Calculated properties

Task: estimate the r²SCAN-D4//ωB97X-D3(BJ) result for the gas-phase dissociative electron attachment e⁻ + InHBr2 → InHBr⁻ + Br (remark: not checked against measurements).
Answer: thermochemical threshold energy at 0 K 1.24 eV